Simulation summary

1. a-Al₂O₃-coated a-InGa₃Zn₂O₈, Al atom (bonded to 5 O at 1.80 to 1.90 Å; bonded to the added O; 2.7 Å into the amorphous Al2O3 from the interface) at interstitial O (charge -2; 2.8 Å into the amorphous Al2O3 from the interface) in a stack: PBEsol ΔSCF on HSE06 geometries (remark: atoms' shifts narrowly missed their lab check; one small model of the interface; includes a wider rearrangement of the stack; the frozen core made Al's shifts 12% off in test molecules) Al 2p BE shift (reference: mean peak position inside the amorphous Al₂O₃, defect absent) -1.43 eV, Al 2p core-level shift in the initial-state approximation, relative to the average for atoms inside the amorphous Al₂O₃ in the absence of the defect -1.33 eV, Al 2p final-state shift, referenced to the mean peak position in the interior of the pristine amorphous Al₂O₃ -0.10 eV
2. rhombohedral lanthanum aluminate, nearest-neighbor Mg_Al–N_O pair, charge +2, atom: Al with 4 O at 1.72 to 1.96 Å and 1 N at 1.84 Å, 1.8 Å from the defect: PBEsol ΔSCF on r2SCAN geometries (remark: such values missed their lab check, which had only other elements) change in aluminum 2p binding energy from its perfect-crystal value 0.16 eV
3. a-Al₂O₃-coated a-InGaZnO₄, Al atom (bonded to 4 O at 1.74 to 2.15 Å and 1 S at 2.35 Å; bonded to the added S; 3.3 Å into the amorphous Al2O3 from the interface) at an O vacancy with added S (charge +2; 5.6 Å into the amorphous Al2O3 from the interface) in a stack: HSE06 ΔSCF (remark: atoms' shifts narrowly missed their lab check; one small model of the interface; includes a wider rearrangement of the stack; the frozen core made Al's shifts 12% off in test molecules) Al 2p chemical shift relative to the same atom in the absence of the defect 0.75 eV
4. Al₀.₂₅Ga₀.₇₅N coherently grown on (0001)-oriented GaN, Al atom (bonded to 3 N at 1.87 to 1.91 Å; 1.9 Å from the defect's centre; 1.0 Å into the Al0.25Ga0.75N from the interface at the N face (000-1) of GaN) at an N vacancy (charge 0; spin moment 1 μB; 1.6 Å into the Al0.25Ga0.75N from the interface at the N face (000-1) of GaN) in a stack: r2SCAN ΔSCF on HSE06 geometries (remark: atoms' shifts narrowly missed their lab check; one small model of the interface; the alloy is an ordered stand-in; the mean of any spin-split line; includes a move of the unpaired electrons, which photoemission may not show; the frozen core made Al's shifts 12% off in test molecules) Al 2p core-level shift relative to the mean binding energy inside defect-free Al₀.₂₅Ga₀.₇₅N -0.05 eV
5. a-Al₂O₃-coated a-SiO₂, Al atom (bonded to 3 O at 1.79 to 1.89 Å and 1 Al at 2.73 Å; 1.5 Å from the defect's centre; 2.1 Å into the amorphous Al2O3 from the interface) at an O vacancy (charge 0; 2.6 Å into the amorphous Al2O3 from the interface) in a stack: PBEsol ΔSCF on HSE06 geometries (remark: atoms' shifts narrowly missed their lab check; one small model of the interface; the frozen core made Al's shifts 12% off in test molecules) Al 2p chemical shift relative to the same atom in the absence of the defect -0.85 eV, initial-state component of the Al 2p CLS vs. the same atom in the defect-free cell -0.27 eV, core-hole screening contribution to the Al 2p shift with respect to the same atom in the absence of the defect -0.58 eV
6. w-aluminum nitride, nearest-neighbor Hf_Al–Nᵢ pair, charge -2, atom: Al with 5 N at 1.94 to 2.02 Å, 1.9 Å from the defect: HSE06 ΔSCF on r2SCAN geometries (remark: such values missed their lab check, which had only other elements) change in aluminum 2p binding energy from its perfect-crystal value -1.29 eV
7. a-ZrO₂-coated a-Al₂O₃, Al atom (bonded to 4 O at 1.72 to 1.77 Å; 2.0 Å from the defect's centre; 1.1 Å into the amorphous Al2O3 from the interface) at an O vacancy (charge +2; 0.5 Å into the amorphous Al2O3 from the interface) in a stack: HSE06 ΔSCF (remark: atoms' shifts narrowly missed their lab check; one small model of the interface; includes a wider rearrangement of the stack; the frozen core made Al's shifts 12% off in test molecules) Al 2p chemical shift relative to the same atom in the absence of the defect 0.37 eV
8. Al₂O₃ layer on the (0001) surface of Al₀.₂₅Ga₀.₇₅N, Al atom (bonded to 3 N at 1.87 to 1.93 Å; 1.9 Å from the defect's centre; 3.5 Å into the Al0.25Ga0.75N from the interface at the Ga face (0001) of Al0.25Ga0.75N) at an N vacancy (charge 0; spin moment 1 μB; 4.0 Å into the Al0.25Ga0.75N from the interface at the Ga face (0001) of Al0.25Ga0.75N) in a stack: PBEsol ΔSCF on HSE06 geometries (remark: atoms' shifts narrowly missed their lab check; one small model of the interface; the glass has partly ordered; the mean of any spin-split line; includes a move of the unpaired electrons, which photoemission may not show; the frozen core made Al's shifts 12% off in test molecules) Al 2p core-level shift relative to the mean binding energy inside defect-free Al₀.₂₅Ga₀.₇₅N 0.14 eV